Calculated properties

| Compound | Space group | Method | Result |
|---|---|---|---|
| K₆CdF₁₂ | No. 148 | DFT-r2SCAN | magnetic polarization J 0.13 T; spin polarisation P(EF) -100 % |
| Mn₂Ru | No. 63 | DFT-r2SCAN | magnetic polarization J 0.026 T; spin polarisation P(EF) 14 % |
| Sc₄Ru₇As₆ | No. 229 | DFT-r2SCAN | magnetic polarization J 0.025 T; spin polarisation P(EF) 23 % |
| PuHCl₄ | No. 2 | r2SCAN+rVV10 | magnetic polarization J 0.41 T |
| Na₂MnV₂S₆ | No. 12 | DFT-r2SCAN | magnetic polarization J 0.39 T; spin polarisation P(EF) 100 % |
| Ti4NiGaN2 | P-6m2 | DFT-r2SCAN | magnetic polarization J 0.018 T; spin polarisation P(EF) 0.0 % |
| Sc3Ru2 | P4/mmm | DFT-r2SCAN | magnetic polarization J 0.081 T; spin polarisation P(EF) 17 % |
| ordered Zr₀.₇₅Ti₀.₂₅Zn₂ | No. 160 | DFT-r2SCAN | magnetic polarization J 0.28 T; spin polarisation P(EF) 17 % |
| Bi12ZnO20 | I23 | DFT-r2SCAN | magnetic polarization J 0.035 T; spin polarisation P(EF) -56 % |
| CrNi₁₄Sb | No. 123 | DFT-r2SCAN | magnetic polarization J 0.30 T; spin polarisation P(EF) -80 % |
| Fe₃Ir | No. 166 | DFT-r2SCAN | magnetic polarization J 2.16 T; spin polarisation P(EF) -20 % |
| ZnFeSnF₆ | No. 5 | r2SCAN+U | magnetic polarization J 0.36 T |
| FePd₁₂Bi₃ | No. 123 | DFT-r2SCAN | magnetic polarization J 0.18 T; spin polarisation P(EF) -41 % |
| CsYCrCl₆ | No. 5 | r2SCAN+U+rVV10 | magnetic polarization J 0.16 T |
| CaNi₅ | No. 74 | DFT-r2SCAN | magnetic polarization J 0.37 T; spin polarisation P(EF) -69 % |
| NaPb₂OsO₆ | No. 14 | DFT-r2SCAN | magnetic polarization J 0.085 T; spin polarisation P(EF) 97 % |
| Y6Pt2S | P21/c | DFT-r2SCAN | magnetic polarization J 0.058 T; spin polarisation P(EF) 9 % |
| Zn2CrF6 | P21/c | r2SCAN+U | magnetic polarization J 0.41 T |
| Eu₃TaO₆ | No. 148 | DFT-r2SCAN | magnetic polarization J 1.50 T; spin polarisation P(EF) 100 % |
| Sc₂Zr₃N₄ | No. 164 | DFT-r2SCAN | magnetic polarization J 0.041 T; spin polarisation P(EF) 30 % |
| V₂WCo₉ | No. 160 | DFT-r2SCAN | magnetic polarization J 0.42 T; spin polarisation P(EF) -82 % |
| Fr₂UBr₆ | No. 225 | r2SCAN+U | magnetic polarization J 0.064 T |
| Zr6Rh7Al16 | Fm-3m | DFT-r2SCAN | magnetic polarization J 0.061 T; spin polarisation P(EF) -9 % |
| FrHgF₅ | No. 74 | DFT-r2SCAN | magnetic polarization J 0.008 T; spin polarisation P(EF) -16 % |